DFT results

DFT (r2SCAN) gives Fe2CuNaS4 (Pmn2_1, orthorhombic) a heat of formation of -0.70 eV per atom.
DFT (r2SCAN) gives V5KS8 (Cm, monoclinic) a density ρ of 3.57 g/cm^3, an energy relative to competing phases of -8 meV per atom and an atomisation energy per atom of 4.71 eV per atom.